Calculated properties

gaseous TiCpF3, name: (cyclopentadienyl)trifluorotitanium; G0W0@ωB97X-D3(BJ)//ωB97X-D3(BJ) (remark: not checked against measurements); binding energy of occupied level 13 (counted from the highest, with levels of like energy grouped): 28.1 eV; binding energy of occupied level 14 (counted from the highest, with levels of like energy grouped): 35.1 eV
Sc/Mo co-substituted ZrO2 (monoclinic, P21/c) with cation fractions of 12.5% and 6.25%, respectively, zero external stress, random alloy modelled by one Zr26Sc4Mo2O64 SQS; HSE06 (remark: not checked against measurements); shortest edge of the pseudocubic cell: 5.127 Å; middle edge of the pseudocubic cell: 5.175 Å; longest edge of the pseudocubic cell: 5.312 Å
4H-SiC(0001):OH, with a 1:1 ratio of OH to top-layer Si atoms, ordered monolayer of the aminosilane C10H17NSi (O-H* + R-SiMe2(NMe2) → O-SiMe2R* + HNMe2, R = phenyl), 3.05 molecules/nm², 2 per cell; rev-vdW-DF2 (remark: on the hexagonally stacked one of this polytype's two terraces); mean number of bonds to the surface: 1 per molecule; mean bond length from the molecule's Si to the surface's O: 1.69 Å
CH3OH(ads) → CH2OH(ads) + H(ads) on Rh(111) at a F precoverage of 11.9 nm⁻², 1.01 nm² of surface per periodic cell; optB88-vdW//rev-vdW-DF2 (remark: the same calculation in rev-vdW-DF2 missed its lab check on clean surfaces' barriers; the barrier may be too high, as the path starts above the reactants' lowest state; any barrier to entering the layer is left out; only an estimate, as no saddle converged); energy of the transition state relative to the gas-phase reactant: 0.15 eV
beta-gallium oxide, defect pair of Ga-site Li and Ga-site Al, charge -2, on the Ga site with 6 O at 1.94 to 2.07 Å, atom: Li with 6 O at 1.97 to 2.29 Å, part of the defect; r2SCAN ΔSCF (remark: such values missed their lab check, which had only other elements); core-level Li 1s binding-energy shift (relative to Li on Ga's site at charge -2): 0.03 eV; initial-state part of the Li 1s shift (relative to Li on Ga's site at charge -2): 0.02 eV; final-state (screening) part of the Li 1s shift (relative to Li on Ga's site at charge -2): 0.01 eV
HfZrO4 (space group Cmmm), interstitial Pd; HSE06 (remark: a further charge may be stable; a lower state may be missing; this method missed its lab check); highest stable charge: 4 e; lowest stable charge: -2 e
α-cristobalite SiO2(101) with 4.9 single silanols per nm², reaction Sn-O-H* + AlMe3 → Sn-O-AlMe2* + CH4 (next cycle's ligand exchange; following O-H* + SnCl4 → O-SnCl3* + HCl and then O-SnCl3* + H2O → O-SnCl2(OH)* + HCl and then O-SnCl2(OH)* + H2O → O-SnCl(OH)2* + HCl and then O-SnCl(OH)2* + H2O → O-Sn(OH)3* + HCl; the grafted Sn is bonded to one O and one OH of the surface), 1.63 nm² cell; r2SCAN+rVV10 (remark: the starting surface has a lower form); highest occupied level of the slab (before the step, relative to vacuum): -7.86 eV; lowest unoccupied level of the slab (before the step, relative to vacuum): -2.91 eV; change in the cell's outward dipole (at the transition state, from the surface before the step): -0.18 e Å
cleavage by OH⁻ with N(CH3)4⁺ of the Si–N bond of Si(OSiH3)2(NH2)–NHSiH3, a silicon oxynitride cluster, in aqueous medium, 3 extra explicit H2O, [preassociated etchant] = 1 M, associative mechanism; LC-ωPBE-D3(BJ)/SMD//B3LYP-D4 (remark: this method missed its lab check; probably overstates the barrier, as another protonated group would leave first; ωB97M-V's Si-N barriers are far below those from measured etch rates); Gibbs energy barrier at 25 °C (largest rise from the reactants or any minimum reached first, even off the path): 49.1 kJ/mol; log10 of the Eyring rate per bond in s⁻¹ (25 °C, 1 mol/L of preassociated etchant): 4.2
amorphous InGaZnO4 of low density (4.75 g/cm³), O atom (of a hydroxyl; neighbours Ga at 1.87 Å (which has 4 O), In at 2.19 Å (6 O), In at 2.60 Å (5 O); H at 0.993 Å; 0.99 Å from the defect) at interstitial H (charge +1; as a hydroxyl; nearest metals Ga at 2.3 Å, Ga at 2.6 Å, In at 2.7 Å, Ga at 2.9 Å and Ga at 3.1 Å), 1 eV broadening, energy scale calibrated to ZnO's measured peak; LAK with a full core hole on r2SCAN geometries (remark: not checked against measurements; a learned potential made the glass; includes a lasting rearrangement of the glass); peak cross-section of the O K-edge absorption (1st of 3 peaks): 1.10 Mb; peak cross-section of the O K-edge absorption (2nd of 3 peaks): 1.09 Mb; peak cross-section of the O K-edge absorption (3rd of 3 peaks): 0.47 Mb
(V_O + H) complex near the interface of Al-doped HfO2/SiO2 on Si(001), 0.5 Å into the amorphous SiO2 from interface 2, the first interface of SiO2 with HfO2; r2SCAN (remark: one site in one model; the passivant doesn't stay bonded at the defect; not checked against measurements); binding energy (positive if bound) relative to a free H atom (Fermi level at the CBM of Si): 2.45 eV
amorphous In-Ga-Zn oxide (In:Ga:Zn = 1:2:1), metal with the most spin at an O vacancy holding one H (charge 0; with one electron trapped on metals); r2SCAN (remark: not checked against measurements; a learned potential made the glass; this method's Ga and In couplings were 30 to 70% too small in two measured radicals; the isotropic part lacks core polarization; such forms are almost never the stable ones; some sites may ionize in a larger cell; some sites have a separate and much higher structure than the next lower charge's); isotropic ⁶⁹Ga hyperfine coupling (mean over 11 sites where that is Ga): 2265 MHz; isotropic ⁶⁹Ga hyperfine coupling (lowest of 11 sites where that is Ga): 1057 MHz; isotropic ⁶⁹Ga hyperfine coupling (highest of 11 sites where that is Ga): 4035 MHz; scatter (1σ) of the isotropic ⁶⁹Ga hyperfine coupling (over 11 sites where that is Ga): 1002 MHz; isotropic ⁶⁹Ga hyperfine coupling (mean over the 7 sites where it's bonded to 3 O): 2074 MHz; isotropic ⁶⁹Ga hyperfine coupling (mean over the 3 sites where it's bonded to 3 O and 1 H): 2424 MHz
Al0.25Ga0.75N with SiO2 films on its polar faces, added F atom (bonded to 2 Ga at 1.99 to 2.16 Å with an angle of 90°; 0.5 Å into the amorphous SiO2 from the interface at the metal face (0001) of Al0.25Ga0.75N) at a Ga dangling bond (backed by three N) with added F (charge 0; 0.2 Å into the Al0.25Ga0.75N from the interface at the metal face (0001) of Al0.25Ga0.75N) in a stack; HSE06 (remark: one small model of the interface); intrinsic-atomic-orbital (IAO) charge of F (ground state): -0.48 e
the product complex of the gas-phase ligand exchange Mo(CH2CHCH2)4 + Si2H6 → MoH(CH2CHCH2)3 + CH2CHCH2SiH2SiH3, singlet; r2SCAN-D4//ωB97X-D3(BJ) (remark: not checked against measurements); enthalpy at 298 K relative to the separated reactants: -19.6 kJ/mol
otherwise clean (110)-oriented GaSb surface, reaction H2(g) + CH3* → H* + CH4(g) (exchange with a surface group; the molecule's H atom bonds to the surface group's C atom, and the rest of the molecule stays on the surface) at a surface Ga atom, with an H-terminated Sb neighbour, 1.58 nm² supercell; transition-state theory on RPBE//r2SCAN+rVV10 (remark: not checked against measurements); log10 of the rate of crossing the barrier in s⁻¹ (from the gas at 1 Torr, per free site, 400 °C): -8.8; log10 of the rate of crossing the barrier in s⁻¹ (from the gas at 1 Torr, per free site, 550 °C): -6.6; log10 of the rate of crossing the barrier in s⁻¹ (from the gas at 1 Torr, per free site, 700 °C): -5.0
elementary step AlH(CH3)2* → Al(CH3)2* + H* at the Al/Ru-terminated (110) surface of RuAl; rev-vdW-DF2 (remark: this method puts whole depositions too far uphill); reaction energy (each species adsorbed separately): -0.10 eV
hydrogen-passivated silicon (001) 2×1 surface at −1.5% strain parallel to the surface, neutral Te atom on Si's site, cell cross-section 2.29 nm² parallel to the surface; HSE06-D3(BJ)//r2SCAN+rVV10 (remark: r2SCAN+rVV10 missed its lab check; its electronic state is in doubt); segregation energy from the ninth atomic layer to the top atomic layer (negative if favourable): -0.97 eV; segregation energy from the ninth atomic layer to the second atomic layer (negative if favourable): -0.35 eV; segregation energy from the ninth atomic layer to the third atomic layer (between the dimer rows) (negative if favourable): 0.07 eV; segregation energy from the ninth atomic layer to the fourth atomic layer (between the dimer rows) (negative if favourable): -0.04 eV; segregation energy from the ninth atomic layer to the fourth atomic layer (under a dimer row) (negative if favourable): 0.20 eV; segregation energy from the ninth atomic layer to the sixth atomic layer (negative if favourable): 0.01 eV